Simulation summary

According to rev-vdW-DF2, the reaction CC(CF3)O* → CF3CO* + C* on Rh(100) (remark: not checked against measurements) has a surface reaction energy ΔE, each adsorbate in its own cell of -1.20 eV.
According to r2SCAN+rVV10//rev-vdW-DF2, CH$_{3}$OH* → CH$_{3}$* + OH* on CO-precovered Ir(111) (7.8 CO/nm²) (periodic surface cell of 1.03 square nanometres) (remark: not checked against measurements; the layer rearranges into a higher form than its reference, and a lower one may exist) has a surface reaction energy ΔE, each adsorbate in its own cell of 0.30 eV.
According to HSE06-D3(BJ)//r2SCAN+rVV10, the reaction O-Y(C5H5)2* + H2O → O-Y(C5H5)(OH)* + CpH (co-reactant's ligand exchange; following O-H* + YCp3 → O-Y(C5H5)2* + CpH; the grafted Y is bonded to one O and one OH of the surface) on α-cristobalite SiO2(101) with 4.9 single silanols per nm² (1.63 nm² cell) (remark: not checked against measurements) has an energy of the separated products relative to the separated reactants of 0.76 eV, a ΔE$_{rxn}$ (separated reactants → separated products, best site found) of -0.04 eV, a ΔE$_{rxn}$ from separated reactants to products still adsorbed on the surface of -0.25 eV and a desorption energy of the gas-phase product of 1.01 eV.
According to rev-vdW-DF2, the reaction Ru(acac)2(CO)2* + O* → Ru(acac)(CO)2* + CH3C(O)2CHC(CH3)O* on Ru(10-11) (acac: acetylacetonate) (remark: this method puts whole depositions too far uphill) has a surface reaction energy ΔE, each adsorbate in its own cell of -0.26 eV.